Simulation summary

Within r2SCAN+rVV10, monoclinic (P21/c) Hf0.25Zr0.75O2 with Sc on 6.25% of the cation sites and compensating vacancies on 1.56% of the O sites (stress-free, one quasi-random Zr23Hf7Sc2O63 cell) is found to have an effective coordination number of scandium of 6.1, a d_mean(Sc), bond length of 2.129 Å, an effective coordination number of zirconium of 6.6, a d_mean(Zr), bond length of 2.137 Å, an effective coordination number of hafnium of 6.8 and a d_mean(Hf), bond length of 2.129 Å. Within r2SCAN+rVV10, TiO₂ (anatase, 8 f.u.) with Ti partially replaced by 2 Sc and 1 W (space group Cm, lowest-energy configuration sampled, fully relaxed at zero pressure) (remark: not checked against measurements) is found to have a Sc effective coordination number of 5.9, a largest Sc displacement magnitude u_max from ideal positions of 0.08 Å, an average bond length at the W sites of 1.904 Å, a minimum bond length around W of 1.866 Å, a W effective coordination number of 5.8 and a largest W displacement magnitude u_max from ideal positions of 0.04 Å. Within r2SCAN+rVV10, perovskite PrScO3 (stress-free, space group Pnma) (remark: not checked against measurements) is found to have a Sc effective coordination number of 6, a largest Sc displacement magnitude u_max from ideal positions of 0.00 Å and a largest O displacement magnitude u_max from ideal positions of 0.61 Å. monoclinic (P21/c) ZrO2 with Sc on 6.25% of the cation sites, compensating vacancies on 1.56% of the O sites and uncompensated vacancies on 1.56% of the O sites (stress-free, one quasi-random Zr30Sc2O62 cell) was studied in r2SCAN+rVV10, where its effective coordination number of scandium equals 6.3, its d_mean(Sc), bond length equals 2.131 Å, its effective coordination number of zirconium equals 6.5, its d_mean(Zr), bond length equals 2.137 Å, its effective coordination number of oxygen equals 3.4 and its d_mean(O), bond length equals 2.138 Å.